DFT results

1. TiCoSi(10-10) surface (space group P-62m), 15.5 Å slab: DFT-PBEsol density of states within about 0.2 eV of the Fermi energy 0.895 states/eV per atom
2. rock-salt TiN(001) surface (space group Fm-3m), 10.5 Å slab: DFT-PBE density of states within about 0.2 eV of the Fermi energy 0.415 states/eV per atom